Mo((CH3)3CN)2* → Mo((CH3)3CN)* + (CH3)3CN* on the Mo(110) surface / harmonic transition-state theory on optB88-vdW//rev-vdW-DF2 (remark: the same calculation in rev-vdW-DF2 missed its lab check on barriers; a bond is so stretched that an adsorbate may be little more than its pieces; a ligand is bound by another atom than usual; the saddle is mainly another motion than the bond's breaking) / log10 of the reverse rate constant in s⁻¹ at 300 °C, per site at unit coverages 5.2
dissociation of adsorbed N2 into 2 N adatoms on Si-terminated tetragonal MoSi2(112) at an initial N coverage of 9.7 nm⁻², lateral cell area: 1.24 nm² / harmonic transition-state theory on optB88-vdW//rev-vdW-DF2 (remark: the same calculation in rev-vdW-DF2 missed its lab check on clean surfaces' barriers; the surface itself rearranges; the layer rearranges into a lower form than its reference; the layer has a lower arrangement that the search missed; may include a further rebuilding of the surface) / log10 of the reverse rate constant in s⁻¹ at 300 °C, per site at unit coverages -2.6
splitting of Al(CH2CHCH2)(C2H5)* into Al(CH2CHCH2)* + C2H5* on the mixed aluminum/rhodium-terminated RhAl(110) surface / harmonic transition-state theory on RPBE//rev-vdW-DF2 (remark: the path may not begin at the reactant's pose) / log10 of the reverse rate constant in s⁻¹ at 300 °C, per site at unit coverages 7.8
Mo(NH2)(OH)(ad) → MoO(NH2)(ad) + H(ad) on β-Mo2N(001) (Mo/N-terminated) / harmonic transition-state theory on r2SCAN+rVV10//rev-vdW-DF2 (remark: the same calculation in rev-vdW-DF2 missed its lab check on barriers) / log10 of the reverse rate constant in s⁻¹ at 300 °C, per site at unit coverages -1.1
reaction Al(acac)(CH3)2* → Al(acac)(CH3)* + CH3* on Rh(111), acac: acetylacetonate / harmonic transition-state theory on r2SCAN+rVV10//rev-vdW-DF2 (remark: the same calculation in rev-vdW-DF2 missed its lab check on barriers; the slab's lower magnetic state isn't used) / log10 of the reverse rate constant in s⁻¹ at 300 °C, per site at unit coverages 8.4 / log10 of the reactive sticking coefficient at 300 °C 0.0
the reaction TiCpCl3* + H* → TiCpCl2* + HCl* on Si-terminated C49-TiSi2(021) (axes a < c < b) / harmonic transition-state theory on rev-vdW-DF2 (remark: this method missed its lab check on barriers; the surface itself rearranges; only an estimate, as no saddle converged) / log10 of the reverse rate constant in s⁻¹ at 300 °C, per site at unit coverages 2.6
the reaction Co(CH3CH(CH2)CH3)(tmeda)Cl* + H* → Co(tmeda)Cl* + CH3CH(CH3)CH3* on Al/Co-terminated CoAl(110), tmeda: tetramethylethylenediamine / harmonic transition-state theory on RPBE//rev-vdW-DF2 (remark: may include the slab's own magnetism; the barrier may be far too high, as the path may not begin at the reactant's lowest pose; the path may not begin at the reactant's pose; further bonds break past the saddle) / log10 of the reverse rate constant in s⁻¹ at 300 °C, per site at unit coverages 0.0
surface reaction Al(CH3)2(ads) + RuCl4(ads) → Al(CH3)2Cl(ads) + RuCl3(ads) on Al-terminated RuAl(100) / harmonic transition-state theory on optB88-vdW//rev-vdW-DF2 (remark: the same calculation in rev-vdW-DF2 missed its lab check on barriers; a bond is so stretched that an adsorbate may be little more than its pieces) / log10 of the reverse rate constant in s⁻¹ at 300 °C, per site at unit coverages 4.5
ring opening of adsorbed cyclo[CCCHCHCH] to adsorbed CHCHCHCC on the Si-terminated (011) surface of PtSi (lattice parameters b < a < c) / harmonic transition-state theory on optB88-vdW//rev-vdW-DF2 (remark: the same calculation in rev-vdW-DF2 missed its lab check on barriers; the surface itself rearranges) / 300 °C reverse rate constant, log10(k/s⁻¹) -0.9
the reaction SiH3N(C(CH3)(NCH3))(CH3)* → Me-amd* + SiH3* on Ru(0001), Me-amd: N,N'-dimethylacetamidinate / harmonic transition-state theory on RPBE//rev-vdW-DF2 (remark: it probably has a faster way to split; only an estimate, as no saddle converged; a reactant or product has no intact minimum) / log10 of the reverse rate constant in s⁻¹ at 300 °C, per site at unit coverages 2.9
decomposition of chemisorbed or physisorbed AlClI2 to surface-bound AlI2 and Cl on Al/Ni-terminated NiAl(110) / harmonic transition-state theory on RPBE//rev-vdW-DF2 / log10 of the reverse rate constant in s⁻¹ at 300 °C, per site at unit coverages 11.6 / log10 of the reactive sticking coefficient at 300 °C -1.5
scission of Si3H8* into SiH3SiH2SiH2* and H* on Si-terminated MnP-type RhSi(011) (cell axes ordered b < a < c) / harmonic transition-state theory on RPBE//rev-vdW-DF2 (remark: it probably has a faster way to split; no saddle, as the path falls straight to the products) / log10 of the reverse rate constant in s⁻¹ at 300 °C, per site at unit coverages 3.5 / log10 of the reactive sticking coefficient at 300 °C -8.2
elementary step SiCl3N(C(CH3)(NCH3))(CH3)* → SiCl3* + Me-amd* on NiSi(111) with mixed Ni/Si termination, Me-amd: N,N'-dimethylacetamidinate / harmonic transition-state theory on optB88-vdW//rev-vdW-DF2 (remark: the same calculation in rev-vdW-DF2 missed its lab check on barriers; only an estimate, as no saddle converged) / log10 of the reverse rate constant in s⁻¹ at 300 °C, per site at unit coverages -5.8 / log10 of the reactive sticking coefficient at 300 °C -1.7
step Si2H6* + F* → SiH3SiH2* + HF* on TaSi2(10-12) with Si termination / harmonic transition-state theory on rev-vdW-DF2 (remark: this method missed its lab check on barriers; a lower path, on which other bonds change too, may exist; a much lower path may exist) / log10 of the reverse rate constant in s⁻¹ at 300 °C, per site at unit coverages 1.1
decomposition of chemisorbed or physisorbed Al(CH3)3F to surface-bound Al(CH3)3 and F on Al/Ir-terminated IrAl(110) / harmonic transition-state theory on RPBE//rev-vdW-DF2 (remark: a bond is so stretched that an adsorbate may be little more than its pieces) / log10 of the reverse rate constant in s⁻¹ at 300 °C, per site at unit coverages 1.3
cleavage of chlorine from surface-bound SiClI, with SiI and Cl both staying adsorbed, on NbSi2(10-12) terminated by silicon / harmonic transition-state theory on r2SCAN+rVV10//rev-vdW-DF2 (remark: the same calculation in rev-vdW-DF2 missed its lab check on barriers; a pose with a barely broken bond is lower) / log10 of the reverse rate constant in s⁻¹ at 300 °C, per site at unit coverages 1.4
reaction Al(hfac)Cl2* → AlCl2* + hfac* on Al-terminated θ-CuAl2(001), hfac: hexafluoroacetylacetonate / harmonic transition-state theory on r2SCAN+rVV10//rev-vdW-DF2 (remark: the same calculation in rev-vdW-DF2 missed its lab check on barriers; the surface itself rearranges; DFT didn't follow the whole path) / log10 of the reverse rate constant in s⁻¹ at 300 °C, per site at unit coverages 5.6
Langmuir–Hinshelwood step SiF(a) + H(a) → HF(a) + Si(a) on the Ni-terminated (100) face of delta-phase Ni2Si (cell edges ordered b < a < c) / harmonic transition-state theory on optB88-vdW//rev-vdW-DF2 (remark: the same calculation in rev-vdW-DF2 missed its lab check on barriers; the surface itself rearranges) / log10 of the reverse rate constant in s⁻¹ at 300 °C, per site at unit coverages 8.3
reaction Ir(MeCp)(chd)* → Ir(cyclo[CH2CHCHCHCHCH])(MeCp)* + H* on Ir(111), chd: 1,3-cyclohexadiene / harmonic transition-state theory on RPBE//rev-vdW-DF2 / log10 of the reverse rate constant in s⁻¹ at 300 °C, per site at unit coverages 3.3 / log10 of the reactive sticking coefficient at 300 °C -10.1
elementary step Al(CH3)Cl2* + * → AlCl2* + CH3* on Ni(111) / harmonic transition-state theory on optB88-vdW//rev-vdW-DF2 (remark: the same calculation in rev-vdW-DF2 missed its lab check on barriers; no saddle, as the path falls straight to the products) / log10 of the reverse rate constant in s⁻¹ at 300 °C, per site at unit coverages 9.7 / log10 of the reactive sticking coefficient at 300 °C 0.0
cleavage of hydrogen from surface-bound CH3CH(CH3)CH3, with CH3CH(CH2)CH3 and H both staying adsorbed, on Al3Ti(110) terminated by aluminum / harmonic transition-state theory on RPBE//rev-vdW-DF2 / log10 of the reverse rate constant in s⁻¹ at 300 °C, per site at unit coverages 3.8 / log10 of the reactive sticking coefficient at 300 °C -19.8
the reaction AlClI3* → AlClI2* + I* on Al-terminated Al3Ta(110) / harmonic transition-state theory on RPBE//rev-vdW-DF2 / log10 of the reverse rate constant in s⁻¹ at 300 °C, per site at unit coverages 4.0
ALD surface step TiHBr3* + H* → TiBr3* + H2* on the Al-terminated γ-TiAl(110) slab / harmonic transition-state theory on r2SCAN+rVV10//rev-vdW-DF2 (remark: the same calculation in rev-vdW-DF2 missed its lab check on barriers; the energy of spin polarization is rev-vdW-DF2's; the saddle is only one stage's, and another may be higher; a lower path, on which other bonds change too, may exist; DFT didn't follow the whole path; the slab's lower magnetic state isn't used) / log10 of the reverse rate constant in s⁻¹ at 300 °C, per site at unit coverages 6.7
the reaction NH3* + O* → NH2* + OH* on W(110) / harmonic transition-state theory on RPBE//rev-vdW-DF2 / log10 of the reverse rate constant in s⁻¹ at 300 °C, per site at unit coverages 9.1